Simulation summary

Compound	Case	Theory	Remark	log10 of the unblocked reaction probability per gas-surface encounter at 300 °C (no blocking by the layer)
the reaction (CH3)3CNH2* → CH3C(CH2)(CH3)NH2* + H* on Mo(110) precovered with 1.1 PhMe per nm²	1.75 nm² cell	harmonic transition-state theory on optB88-vdW//rev-vdW-DF2	the same calculation in rev-vdW-DF2 missed its lab check on clean surfaces' barriers; any barrier to entering the layer is left out; may be too fast, as any rise to the separated fragments isn't counted	-0.1